DFT results

PBEsol on HSE06 geometries run on HfO2/SiO2/Si(001) structure with nitridation of the SiO2 layer, model's only Hf atom bonded to eight O in the amorphous HfO2 in a stack (remark: atoms' shifts narrowly missed their lab check; one small model of the interface; the frozen core made Hf's shifts 21% too large in test molecules) finished: Hf 4f binding energy shift without final-state screening, with zero at the mean line inside the amorphous HfO2 film = 0.17 eV